1. surface-bound Co(CH3N(CH2)CH2CH2N(CH3)CH3) on CoSi2 (110), Co/Si-terminated: rev-vdW-DF2 r(Co–N) within the adsorbate 2.28 Å